SrTa2Nb2O6 (P4/mmm) / r2SCAN / elongation of the equilibrium crystal shape: 1 / flatness of the equilibrium crystal habit: 1.17 / Wulff area fraction of the main facet family: 36 % / area-weighted mean surface energy from the Wulff construction: 1.54 J/m^2 / energy of formation of a 5 nm nanocrystal: -2.495 eV/atom / sphericity of the equilibrium crystal shape: 0.89
LiLaN (P4/nmm) / r2SCAN / elongation of the equilibrium crystal shape: 1 / flatness of the equilibrium crystal habit: 1.069 / Wulff area fraction of the main facet family: 31 % / area-weighted mean surface energy from the Wulff construction: 0.57 J/m^2 / energy of formation of a 5 nm nanocrystal: -0.927 eV/atom / sphericity of the equilibrium crystal shape: 0.89